orthorhombic strontium titanium fluoride (Sr2TiF6) [Cmcm] | r²SCAN+U | volumetric mass density: 4.29 g cm⁻³
Ca2La2O5 [P-1] | r2SCAN meta-GGA | net spin moment: 0.00 μB/atom
orthorhombic titanium(III) oxide [Cmcm] | r²SCAN+U | ΔHf: -3.06 eV per atom [observed: Ti2O3 (β, R-3c): formation enthalpy -1520.9 kJ/mol (298 K)]
cubic V3Fe4Ga intermetallic [Im-3m], double counting: fixed, bands: pbesol, kelvin: 600 | PBEsol+DMFT at 600 K with a fixed double counting | DMFT magnetic-ion character of the band-edge states (lesser of the two edge values, 0 if there is no gap or a broad band defines it): 0.00 %